{"compound": "Si–H bond-breaking reaction of SiH(SiH3)2–H, a cluster model for Si, with F⁻(aq)", "system": "2 further explicit waters, etchant at 1 mol/L, associative path", "method": "LC-ωPBE-D3(BJ)/SMD//B3LYP-D4", "remark": "this method missed its lab check", "activation free energy at 25 °C (largest rise from the reactants or any earlier minimum) [kJ/mol]": 116.8, "log10 of the Eyring rate constant per bond (s⁻¹) at 25 °C and 1 M etchant": -7.7}
{"compound": "aqueous cleavage of the Hf-O bond of Hf(OH)3-OTi(OH)3 (a cluster model of doped or mixed HfO2) by F⁻", "system": "3 further explicit waters, etchant at 1 mol/L, an alternative to the lowest path found, a path on which the metal first binds the new group", "method": "r2SCAN-D4/SMD//B3LYP-D4", "remark": "this method missed its lab check; the metal has fewer neighbors than in many solids, so may react far more easily than its film; the metal may hold too few waters; ωB97M-V's barriers on metals are below measured ones; forms with a further bridge, which can be much lower, were left out", "activation free energy at 25 °C (largest rise from the reactants or any earlier minimum) [kJ/mol]": 59.8}